- Cd8GaSi (P1): GGA-PBEsol average volume per atom 20.7 A^3/atom
- AgFe2GaTe4 (Aem2): PET-OMat-S (machine-learned potential) (remark: not the ground state) average volume per atom 30.0 A^3/atom
- MnP-type molybdenum monoarsenide (Pnma), -1% biaxial strain in the (001) plane: GGA-PBEsol average volume per atom 15.7 A^3/atom
- Mg5CoS6 (C2/m): r²SCAN average volume per atom 17.0 A^3/atom